{"compound": "cubic ordered AlSb0.125As0.875", "space_group": "F-43m, no. 216", "system": "Fe atom occupying an Al lattice site, ordered alloy, 16e Wyckoff site, As3Sb1 coordination, average bond length 2.49 Å, chemical potentials of the pure elements", "method": "rev-vdW-DF2 with HSE06 band edges", "remark": "not checked against measurements", "defect formation energy E^f for a mid-gap Fermi level [eV]": 2.13, "favoured charge state with the Fermi energy at the middle of the band gap [e]": 0.00}